Calculated properties

## AgAlOSe (space group Pmm2)
PBE+D3(BJ) results
formation energy: -0.75 eV/atom

## Si₂CN₄ (space group Aea2, #41)
MACE-MPA-0 (machine-learned potential) results
volume: 13.6 Å³/atom